Calculations on a (0001)-oriented slab of TaSi<sub>2</sub> (roughly 11 angstroms thick) with DFT-PBEsol yield an electron work function of 4.28 eV.
Calculations on a neutral bismuth vacancy (site 2 of 2) in monoclinic Bi<sub>2</sub>Sb<sub>2</sub>SeTe<sub>5</sub> (Cm, no. 8) (relative to the pure elements, supercell of 30 atoms) with PBE+D3(BJ) yield an energy of formation of 2.28 eV.
Calculations on monoclinic Cd<sub>4</sub>Zn<sub>2</sub>TeS<sub>5</sub> (C2, no. 5) with Stillinger-Weber (force field) yield a cell volume per atom of 24.5 A^3/atom.
Calculations on a (100)-oriented slab of SrSnP (~9 Å thick, indexed on the ordered crystal's axes, outermost Sn replaced by Cd) with PBE+SOC yield an electron work function of 3.31 eV.
Calculations on a free-standing 2D crystal of 3R-WS<sub>2</sub> (1L) with DFT (LDA) yield an electron effective mass of 0.31 m_0.
With DFT-HSE06, we obtain for ScInO3 (Pna21) (remark: doubtful: it includes the strain energy of another functional's geometry) a mixing energy relative to In<sub>2</sub>O<sub>3</sub> and Sc<sub>2</sub>O<sub>3</sub> in the Pbcn structure of 12.32 meV atom⁻¹.
With DFT-PBE, we obtain for the (010) surface plane of monoclinic Bi<sub>4</sub>PO<sub>4</sub>Cl (C2/m, no. 12) (t<sub>film</sub> = 7.8 Å) a calculated smallest valence-to-conduction band gap at the same k-point of 1.117 eV.
Calculations on the (001) surface plane of monoclinic LiAgF<sub>4</sub> (P2<sub>1</sub>/c, no. 14) (t<sub>film</sub> = 8.1 Å) with DFT-PBEsol yield an electron affinity of 7.63 eV.
Calculations on the (001) surface plane of tetragonal VCr<sub>2</sub>O<sub>6</sub> (P4<sub>2</sub>/mnm, no. 136) (t<sub>film</sub> = 12.8 Å) with RPBE yield a magnetic moment per atom of 0.56 μ_B/atom.
Calculations on the (11-20) surface plane of delafossite LaCuO<sub>2</sub> (t<sub>film</sub> = 5.7 Å) with DFT-PBE (remark: doubtful: it includes the strain energy of another functional's geometry) yield a surface energy per unit area of 0.76 J m⁻².
Calculations on the (010) surface of TlVO3 (Pbcm) (21.9 Å film) with HSEsol yield a calculated E<sub>gap</sub> of 3.84 eV.
Calculations on tetragonal VTaC<sub>2</sub> (P4/mmm, no. 123) with DFT-PBEsol yield an a-axis length of 3.051 angstrom and a cell length c of 4.297 angstrom.
Calculations on monoclinic In<sub>4</sub>AlGaAs<sub>6</sub> (Cm, no. 8) with DFT (LDA) (remark: doubtful: it includes the strain energy of another functional's geometry) yield a mixing energy relative to In<sub>2</sub>GaAs<sub>3</sub> and In<sub>2</sub>AlAs<sub>3</sub> in the Cm structure of 0.526 meV atom⁻¹.
Calculations on an indium dopant on a germanium site (4-fold site) in γ-Ge<sub>3</sub>N<sub>4</sub> (1-in-12 replacement) with PBE+rVV10L (remark: doubtful: the moment doesn't fit the electron count, so bands are partly filled on this k-mesh) yield a net spin magnetization integrated over the cell of 0.824 μ_B and a largest on-site spin moment of 0.084 μ_B.
With DFT (LDA), we obtain for the (11-20) surface plane of rhombohedral CoRu (R-3m, no. 166) (t<sub>film</sub> = 7.7 Å) a N(E) within ~0.2 eV of E<sub>F</sub> of 1.625 states/eV per atom, a spin polarisation of the electronic states near the Fermi level of -1.54 % and a largest on-site spin moment of 1.319 μ_B.
With DFT-PBEsol, we obtain for the (100) surface plane of orthorhombic Li<sub>2</sub>Sr<sub>2</sub>CTe (Pmn2<sub>1</sub>, no. 31) (t<sub>film</sub> = 8.2 Å) a mean NN distance of 2.415 angstrom, a vertical distance between the film's topmost and bottommost nuclei of 7.905 angstrom and a minimum atomic pair distance r<sub>min</sub> of 2.049 angstrom.